Crystal; Symmetry; Method; Remark; Formation energy from the elements [eV/atom]
Al₃InN₂As₂; P4̄m2; GGA-PBEsol; -; -0.5
CoNiSi₂; P4/mmm; r²SCAN; doubtful: it includes the strain energy of another functional's geometry; -0.3
ZrSiC₂; P6₃mc; GGA-PBE; doubtful: it includes the strain energy of another functional's geometry; 0.0
Al₂W₃TiC₂; P3m1; SevenNet-l3i5 (machine-learned potential); -; -0.3